First-principles data

r2SCAN+rVV10, harmonic gives (SF3)(BF4) (space group P31c) a lowest zone-center optical phonon frequency from r2SCAN (imaginary modes shown as negative) of 14 1/cm, a highest optical phonon frequency at the Gamma point calculated with r2SCAN without LO/TO splitting of 1188 1/cm, a softest cell-doubling zone-boundary phonon in r2SCAN (imaginary frequencies given as negative) of -9 1/cm and a r²SCAN maximum phonon frequency ω_max of 1193 1/cm.
r2SCAN gives ZnSi2PN5(10-1) surface (space group P2_1) a γ_surf of 1.31 J/m^2.